DFT results

When the (S_{As} + v_{Ga}) complex in cubic GaAs (charge -1, spin 1/2, about Cs symmetry, nucleus: As with 3 Ga at 2.43 to 2.47 Å, with the most spin, mean of 2 alike) is calculated with PBEsol on HSE06 geometries (remark: the isotropic part lacks core polarization; in a test radical the isotropic part was over 25% off the all-electron value), the ⁷⁵As isotropic hfcc is 277 MHz and the b(⁷⁵As) (anisotropic hf term, A∥ = a + 2b) is 61.5 MHz.